DFT results

α-cristobalite SiO<sub>2</sub>(101) with a single-silanol density of 4.9 nm⁻², reaction O-Ta(NMe2)4* + H2S → O-Ta(NMe2)3(SH)* + HNMe2 (co-reactant's ligand exchange; following O-H* + Ta(NMe2)5 → O-Ta(NMe2)4* + HNMe2; the grafted Ta is bonded to one O of the surface), 1.63 nm² cell by HSE06-D3(BJ)//r²SCAN+rVV10 (remark: not checked against measurements) -> adsorption energy before reaction (negative if bound) -0.47 eV, reaction energy (from the separated reactants to the separated products) -0.60 eV, reaction energy (from the separated reactants to the separated products, at the best site found) -0.62 eV, reaction energy (from the separated reactants to the adsorbed products, before desorption) -1.31 eV, desorption energy of the gaseous product 0.71 eV
clean GaN(10-10) slab, surface Ga atom (bonded to 3 N, and to Cl of the adsorbate; 0.2 Å below the adsorbate-free surface's top heavy atom; one of 3 alike) beside reacted Si2Cl6 (split into Cl4Si2 (on Ga and N) and 2 × Cl (on Ga)), coverage 1.01 per nm² by r²SCAN ΔSCF on r²SCAN+rVV10 geometries (remark: its lab check passed, but had no case like this; other products may be lower) -> core-level Ga 2p3/2 binding-energy shift (relative to the substrate's own line) 0.46 eV, initial-state part of the Ga 2p3/2 shift (relative to the substrate's own line) 0.42 eV, final-state (screening) part of the Ga 2p3/2 shift (relative to the substrate's own line) 0.04 eV
a-Al<sub>2</sub>O<sub>3</sub> between two TaN(001) contacts (4.8 extra O/nm²), O atom (bonded to 3 Al at 1.80 to 1.82 Å; 5.2 Å from the defect's centre; 3.8 Å into the amorphous Al2O3 from the electrode's outer plane) at an O vacancy (2.0 Å into the amorphous Al2O3 from the electrode's outer plane) in a stack by PBEsol ΔSCF on r²SCAN geometries (remark: atoms' shifts narrowly missed their lab check; one small model of the interface; the stack has a lower, rebuilt form; includes a wider rearrangement of the stack; the shift's zero is unsure by a few tenths of an eV) -> core-level O 1s binding-energy shift (relative to the mean line 3 to 5.5 Å from the metal in the amorphous Al2O3 without the defect) 0.34 eV, initial-state part of the O 1s shift (relative to the mean line 3 to 5.5 Å from the metal in the amorphous Al2O3 without the defect) 0.36 eV, final-state (screening) part of the O 1s shift (relative to the mean line 3 to 5.5 Å from the metal in the amorphous Al2O3 without the defect) -0.02 eV
aluminum substituted on an Ni site at the coincidence interface of Pnma NiSi(010) with bilayer graphene, one solute atom per 1.13 nm², matched at 4:21 surface cells, rotated by 12.6°, graphene strained by 2.4% and 1% by RPBE+D4 (remark: the same calculation in r2SCAN missed its lab check; an idealized interface, with no sites tried inside the graphene; its dispersion energy is unsure; its electronic state is unsure) -> Rice-Wang change in the work of separation per solute atom (negative if embrittling) (solute on the NiSi fracture surface) -0.08 eV
HCOOH* → CHOH* + O* on ethylbenzene-precovered Mo(321) (1.2 molecules/nm²), 1.67 nm² cell, PhEt: ethylbenzene by r²SCAN+rVV10//rev-vdW-DF2 (remark: not checked against measurements) -> reaction energy (each species adsorbed separately) -1.18 eV
Ta<sub>2</sub>AlC (space group P6<sub>3</sub>/mmc), vacancy-mediated Y diffusion, starting from Y on Al's site and a vacancy of Al, whose lowest pair has Y moved to Ta's site by RPBE on r²SCAN geometries (remark: the same calculation in r2SCAN missed its lab check; an upper bound) -> activation energy of diffusion at a fixed vacancy concentration 0.75 eV
interstitial hydrogen near the interface between Si<sub>3</sub>N<sub>4</sub> and Si(111), 0.8 Å into the amorphous Si3N4 from interface 2, bonded to 1 N at charge +1, bonded to 1 Si at charge -1 by HSE06 (remark: one site in one model; the H stays a proton, with its electrons on the stack's own atoms; this method missed its lab check) -> isotropic Si-29 hyperfine coupling of the atom with the most spin (charge state 0) -172.9 MHz
Ru(0001)-p(2×2)-O (θ = 1/4, hcp sites), Si atom (bonded to H and 2 N, and to O and Ru of the surface) of intact adsorbed SiH2(NMe2)2, coverage 0.99 per nm² by PBEsol ΔSCF on r²SCAN+rVV10 geometries (remark: its lab check passed, but had no case like this; at best metastable, as a reacted form is lower; a bond of the surface opens) -> core-level Si 2p3/2 binding energy (from the Fermi level, calibrated to one measured line) 100.41 eV
dissociation AlH(Me-amd)* → AlH* + Me-amd* on the Co(0001) surface, Me-amd: N,N'-dimethylacetamidinate by harmonic transition-state theory on RPBE//rev-vdW-DF2 -> log10 of the forward rate constant in s⁻¹ (200 °C) -12.1, log10 of the forward rate constant in s⁻¹ (300 °C) -8.3, log10 of the forward rate constant in s⁻¹ (400 °C) -5.6, log10 of the backward rate constant in s⁻¹ (300 °C, per site at unit coverages) 6.6
ferroelectric LiNbO<sub>3</sub>, Mn<sub>Nb</sub> defect by HSE06 -> distance from the Mn atom to its nearest neighbour, O (charge -1) 1.84 Å, displacement of the Mn atom from the lattice site (charge -1) 0.05 Å, distance from the Mn atom to its nearest neighbour, O (charge -2) 1.87 Å, displacement of the Mn atom from the lattice site (charge -2) 0.08 Å, distance from the Mn atom to its nearest neighbour, O (charge -3) 2.07 Å, displacement of the Mn atom from the lattice site (charge -3) 0.05 Å
NbN (space group P-6m2), Ge migration by the vacancy mechanism, on Nb's site, paired with a vacancy of Nb, rich limits set by the pure elements or spontaneous vacancies, ignoring other compounds by PBEsol on r²SCAN geometries (remark: the same calculation in r2SCAN missed its lab check; diffusion in real samples may be far faster) -> activation energy of diffusion with equilibrium vacancies (Nb-rich) 5.99 eV, activation energy of diffusion with equilibrium vacancies (N-rich) 3.32 eV
monoclinic ZrO2 (space group P21/c), Ir on Zr's site, net spin 1 μB at charge -2 and 0 μB at charge -3 by r2SCAN (remark: one charge is never the lowest (negative U); the host also self-traps holes; such values missed their lab check) -> emission width at 0 K (hole capture at charge -3) 0.48 eV
a free-standing (100) film of 6 cation layers cut from polar orthorhombic (Pca21) HfO2, polar axis c, with 2 × (O added as a peroxide) on each face per 25 Å² cell by PBEsol on r²SCAN+rVV10 geometries (remark: not checked against measurements; the bare film is only metastable) -> energy change from the bare film (per O added as a peroxide, taking up O2, negative if favorable) 0.254 eV
Nb monomer on Ir(100) by r²SCAN+rVV10 -> energy change on exchange with a surface atom 0.057 eV
bixbyite Y<sub>2</sub>O<sub>3</sub>, O<sub>i</sub> defect, charge 0, C1 symmetry by PBEsol at r²SCAN's lattice -> bond length O-O (at the defect) 1.469 Å
N_O point defect close to the interface of amorphous Al<sub>2</sub>O<sub>3</sub> on amorphous InGaZnO<sub>4</sub>, 6.5 Å into the amorphous InGaZnO4 from interface 1 by HISS (remark: one site in one model; a metastable level in HSE06; includes a wider rearrangement of the stack; the same calculation in HSE06 missed its lab check) -> transition level above valence band of amorphous InGaZnO4 (+4/+3) 1.13 eV